HSE06 on r2SCAN geometries run on amorphous gallium zinc oxide with an atomic Ga:Zn ratio of 1:1, Ga atom (bonded to 4 O; 3.81 Å from the defect) at an O vacancy holding one H (charge -1; as H on metal; the missing O was bonded to 2 Ga and 1 Zn; nearest metals Ga at 1.2 Å, Ga at 1.8 Å, Zn at 2.1 Å, Ga at 3.4 Å and Ga at 3.7 Å) (remark: such values missed their lab check; a learned potential made the glass; metals trap two of the electrons) finished: ⁷¹Ga QCC (C_Q) = 15.1 MHz
HSE06 hybrid DFT run on alpha-quartz silica [No. 154], substitutional lead impurity at the silicon site, charge -1, spin 1/2, about C1 symmetry, nucleus: O with 1 Si at 1.58 Å and 1 Pb at 2.13 Å, 2.13 Å from the atom with the most spin (remark: the sign means little, as η is near 1) finished: ¹⁷O quadrupole coupling constant = 4.19 MHz, EFG asymmetry parameter η = 0.90
HSE06 on r2SCAN geometries run on amorphous indium gallium oxide with an atomic In:Ga ratio of 3:1, In atom (bonded to 6 O at 2.09 to 2.37 Å), defect-free, quenched sample 6 (remark: such values missed their lab check, which had only other elements; a learned potential made the glass) finished: ¹¹⁵In NQCC (C_Q) = 117 MHz
r2SCAN+rVV10 run on clean anatase TiO₂(001), etch step (*Cl)2(*O)TiCl2 → the surface without it + TiCl4(g) (TiCl4 leaving; once the site has reacted with 4 HCl), 1.28 nm² cell (remark: not checked against measurements; it's only for a move to another site; the saddle may be that of another motion; the surface is metastable, as it has a lower form) finished: energy barrier = 1.23 eV, reverse barrier height referenced to the adsorbed products = 0.13 eV
HSE06-D3//r2SCAN+rVV10 run on AlEt3 adsorbed on Si(100)-(2×1), with one F on each dimer atom, coverage 0.85 per nm², reacted: split into AlC4H10F (with F from the surface, on F) and C2H5 (on Si), 1 Al-C bond opened (remark: not checked against measurements; counts from the monomer, though the vapour can be largely dimers; other products may be lower) finished: reactive adsorption energy E_ads vs. gas-phase adsorbate (more negative = stronger binding) = -2.47 eV
DD-PBE0 run on F on O's site in amorphous InGaZnO4 of low density (4.75 g/cm³), at an O site originally bonded to Zn at 2.06 Å, In at 2.07 Å, In at 2.09 Å (remark: a learned potential made the glass; not checked against measurements; one site in one model) finished: Fermi level, counted upwards from the conduction band minimum, at which the ion takes two electrons and parts into a neutral O vacancy and a distant ion (charge +1) = -0.92 eV
r2SCAN meta-GGA run on MgO (magnesium oxide), substitutional rhenium impurity at the magnesium site, net spin 1 μB at charge +4 and 2 μB at charge +3 (remark: an unsure charge correction; one charge would lose its carrier to a band; such values missed their lab check) finished: Franck–Condon shift dFC in charge state +4, from the geometry of charge state +3 = 0.95 eV, Huang–Rhys factor on the q = +4 potential energy surface, starting from the q = +3 structure = 12, effective phonon frequency ħΩ for charge state +4 in the +4/+3 configuration coordinate diagram = 73 meV, Franck–Condon shift dFC in charge state +3, from the geometry of charge state +4 = 1.04 eV, Huang–Rhys factor on the q = +3 potential energy surface, starting from the q = +4 structure = 13, effective phonon frequency ħΩ for charge state +3 in the +4/+3 configuration coordinate diagram = 72 meV
r2SCAN ΔSCF on r2SCAN+rVV10 geometries run on Ir(111) slab with a p(2×2) array of O adatoms in threefold fcc positions (¼ monolayer), surface Ir atom (bonded to 9 Ir, and to Cl of the adsorbate; 1.2 Å below the adsorbate-free surface's top heavy atom; one of 3 alike) beside reacted WOCl4 (split into Cl3OW (on Ir and O) and Cl (on Ir)), coverage 0.98 per nm² (remark: its lab check passed, but had no case like this; other products may be lower) finished: EB(Ir 4f7/2) (EF = 0, calibrated to one experimental line) = 60.55 eV, Ir 4f7/2 BE shift from the substrate signal = -0.26 eV, Ir 4f7/2 CLS in the initial-state approximation, relative to the substrate peak = -0.29 eV, relaxation contribution to the Ir 4f7/2 chemical shift with respect to the substrate peak = 0.03 eV
rev-vdW-DF2 run on reaction NiCp(NO)* → Ni(cyclo[CCHCHCHCH])(NO)* + H* on Ni/Si-terminated NiSi(111) precovered with 5.2 CH3 per nm², 1.16 nm² cell (remark: this method missed its lab check on clean surfaces' barriers; the layer rearranges into a higher form than its reference, and a lower one may exist; an adsorbed state may be short-lived; the barrier may be too high, as the path starts above the reactants' lowest state) finished: forward activation barrier from the adsorbed reactant = 1.85 eV
rev-vdW-DF2 run on (0001) surface of β-Si₃N₄ bearing 6.0 NH₂ and 6.0 NH per square nanometer, band of the antisymmetric Si-N stretch of N bonded to Hf and two Si (one mode per cell) at the reacting site before the step N-H* + N-Hf(NH2)3* → (N)2Hf(NH2)2* + NH3 (earlier: HfCl4 binds at N-H and loses Cl as HCl, then NH3 replaces the grafted group's Cl with NH2, releasing HCl (three times)), 1.5 nm² cell (remark: not checked against measurements) finished: infrared intensity per cell for polarization perpendicular to the surface = 62 km/mol
transition-state theory on HSE06-D3(BJ)//r2SCAN+rVV10 run on clean InSb(110), reaction CBr4(g) → CBr3* + Br* (dissociative adsorption; CBr3 goes to the Sb atom and Br to the In atom) at two bonded surface atoms (bare In and bare Sb), 1.80 nm² cell (remark: r2SCAN+rVV10 missed its lab check on barriers; its electronic state is in doubt) finished: lg(r/s⁻¹) per free surface site, gas → TS, 1 Torr, 300 °C = 2.9, lg(r/s⁻¹) per free surface site, gas → TS, 1 Torr, 400 °C = 2.9, lg(r/s⁻¹) per free surface site, gas → TS, 1 Torr, 500 °C = 2.8
r2SCAN ΔSCF on r2SCAN+rVV10 geometries run on hydroxylated (010) face of beta-Ga₂O₃ bearing 5.8 terminal and 5.8 bridging OH groups per square nanometer, O atom (bonded to O and Ga of the surface; accepting an H bond from O) of reacted atomic O (turned into HO2 (with OH from the slab, on Ga)), coverage 0.73 per nm² (remark: its lab check passed, but had no case like this; other products may be lower; less sure, as electrons probably drifted into a level that the hole pulls down) finished: binding energy Eb of the oxygen 1s level with respect to the vacuum level of the surface without adsorbates (calibrated to one measured line) = 537.42 eV, O 1s BE shift from the substrate signal = 1.68 eV, relaxation contribution to the O 1s chemical shift with respect to the substrate peak = 0.63 eV
r2SCAN meta-GGA run on hexagonal Re (rhenium) [No. 194], vacancy-assisted beryllium migration, on Re's site, paired with a vacancy of Re (remark: this method missed its lab check on differences between solutes) finished: Ea for diffusion, equilibrium cv = 4.64 eV, activation energy of diffusion at a fixed vacancy concentration = 1.38 eV
optB86b-vdW run on CdI₂-type bilayer PbBr₂, parallel layers, stacking AbC BcA, sites lettered from the bottom, anions in capitals (remark: not checked against measurements) finished: interlayer shear mode frequency in the rigid-layer approximation = 12.6 cm^-1, out-of-plane rigid-layer mode frequency = 22.3 cm^-1
DD-PBE0 on HSE06 geometries run on AlN (aluminum nitride), oxygen-zirconium pair (O_{N}–Zr_{Al}), charge +1, spin 1/2, about Cs symmetry, nucleus: Zr with 4 N at 2.04 to 2.69 Å and 1 O at 2.20 Å, part of the defect and with the most spin (remark: not checked against measurements) finished: CQ(⁹¹Zr) = 17.2 MHz
r2SCAN ΔSCF on r2SCAN+rVV10 geometries run on a-Al₂O₃ functionalized with OH at 7.2 groups/nm², C atom (in C16H41N4Ta; bonded to N and 3 C) of reacted Ta(NtBu)(NEt2)3 (turned into C16H41N4Ta (with H2 from the slab, on O)), coverage 0.45 per nm² (remark: its lab check passed, but had no case like this; one small patch, and a learned potential made the glass; the surface is metastable, as it has a lower form; other products may be lower) finished: binding energy Eb of the carbon 1s level with respect to the vacuum level of the surface without adsorbates (calibrated to one measured line) = 290.77 eV